## Bi2CaBaLi2 (space group #12)
DFT-r2SCAN results
volume: 29.5 Å³ per atom

## ZnZr2C(001) (space group #63), 6.8 Å film
AM05 results
work function: 3.23 eV

## GaGe2Bi, (110) film, about 8 Å thick, with Sb for the outermost Bi
DFT-HSE06 results
remark: doubtful: this k-mesh is coarse for a metal
work function: 4.49 eV

## HfZr3Zn8 (space group P3m1)
r2SCAN+SOC results
density of states within about 0.4 eV of the Fermi level: 0.914 states/eV per atom

## Al3ZnAg4Sr2 (space group #115), neutral Sr-site vacancy, 40-atom cell
DFT-r2SCAN results
mean outward shift of the defect site's first shell of neighbours: -0.044 Å
largest shift of a host atom: 0.212 Å

## NiLi2O6I (space group #146), Pt atom occupying a Ni lattice site, 1 in 4
DFT-HSE06 results
density of states within about 0.4 eV of the Fermi level: 0.122 states/eV per atom
spin polarisation near the Fermi level: 86.41 %
net spin moment of the cell: 4 μB
largest spin moment on one atom: 1.445 μB

## Tl2SeI4(101) (space group #139), 17.6 Å film
DFT-HSE06 results
computed band gap: 2.16 eV

## GaIn3N4(11-20) (space group #166), 6.4 Å film
HSE12s results
computed band gap: 0.00 eV

## Bi2SnIn9 (space group #123), neutral In-site vacancy (site 4 of 4), 24-atom cell
HISS results
density of states within about 0.4 eV of the Fermi level: 0.441 states/eV per atom

## Sn2BaTe3 (space group #26), neutral Ba-site vacancy, 24-atom cell, from the pure elements
MACE-MPA-0 (machine-learned potential) results
formation energy: 3.85 eV

## Pt3IrEu2 (space group #166)
mBEEF results
density of states within about 0.4 eV of the Fermi level: 2.323 states/eV per atom
spin polarisation near the Fermi level: 82.10 %
largest spin moment on one atom: 6.666 μB

## Ga4In2Te3S3, sheet
DFT (LDA) results
remark: doubtful
electron affinity: 4.46 eV

## AgAuYCa(110) (space group #216), 5.0 Å film
DFT-r2SCAN results
density of states within about 0.2 eV of the Fermi level: 0.925 states/eV per atom

## TlLi2AsI6(11-20) (space group #148), 10.8 Å film
DFT (LDA) results
computed band gap: 1.88 eV

## Au2AgAl (space group P4/mmm), (110) surface, 4.4 Å film
DFT-PBEsol results
work function: 4.61 eV

## Zn2Ni3La (space group #191), neutral Zn on the La site, 36-atom cell, from the pure elements
DFT-PBEsol results
formation energy: 0.98 eV

## Si6C (space group R3m), neutral Si interstitial, 42-atom cell, Si-rich
DFT-HSE06 results
remark: doubtful: it includes the strain energy of another functional's geometry
formation energy: 0.58 eV

## AlSc6Mg5 (space group #65), neutral Sc-site vacancy (next to 2 Al, 6 Mg and 6 Sc), 36-atom cell, from the pure elements
DFT-HSE06 results
remark: doubtful: it includes the strain energy of another functional's geometry
formation energy: 1.77 eV

## Ga6InP5As2 (space group #160), neutral P-site vacancy (site 1 of 5), 42-atom cell, from the pure elements
DFT-HSE06 results
remark: doubtful: it includes the strain energy of another functional's geometry
formation energy: 3.96 eV

## Cu3Na2Ge4O12 (space group #2)
DFT-r2SCAN results
remark: not the ground state
largest spin moment on one atom: 0.689 μB

## Zn3TiZr2(101) (space group #123), 9.2 Å film
PET-MAD-S 1.6 (machine-learned potential) results
surface energy: 2.07 J/m²

## IrLi2Na2O4 (space group #12)
MACE-MPA-0 (machine-learned potential) results
bulk modulus: 59 GPa

## AuPdCa (space group #12), Cu atom occupying an Au lattice site, 1 in 12
DFT-PBEsol results
substitution energy: 0.62 eV

## In9LaCa2 (space group #123), Hg atom occupying an In lattice site (site 4 of 4), 1 in 18
PET-OMAD-S (machine-learned potential) results
substitution energy: -0.04 eV

## L12 Ni3Pt(111) (space group #221), 8.3 Å film
PET-OMat-S (machine-learned potential) results
surface energy: 1.83 J/m²

## PtZrSe4 (space group #12)
r2SCAN+rVV10+SOC results
hole mass (harmonic mean over directions): 0.545 m_e

## RhCrHf2(110) (space group #123), 6.8 Å film
DFT-r2SCAN results
density of states within about 0.2 eV of the Fermi level: 0.731 states/eV per atom
spin polarisation near the Fermi level: -29.74 %
largest spin moment on one atom: 3.471 μB

## BaCF (space group #12), As atom occupying a C lattice site, 1 in 8
WC results
computed widest gap near the Fermi level: 1.769 eV
computed gap between filled and empty levels: 0.000 eV

## Ta2GaC MAX phase (space group P63/mmc), Ge substituting for C, 1 in 8
DFT-r2SCAN results
density of states within about 0.4 eV of the Fermi level: 0.384 states/eV per atom

## Mg5Y (space group R32), neutral Y vacancy, 24-atom cell
r2SCAN-L results
density of states within about 0.4 eV of the Fermi level: 0.605 states/eV per atom

## Ga3Sc10Sb3 (space group #189), neutral Sb-site vacancy, 32-atom cell, from the pure elements
DFT-r2SCAN results
formation energy: 3.94 eV

## stannite Cu2CdSnSe4 (space group I-42m)
DFT-HSE06 results
remark: doubtful
computed widest gap near the Fermi level: 0.608 eV
measured: band gap = 0.96 eV (tetragonal)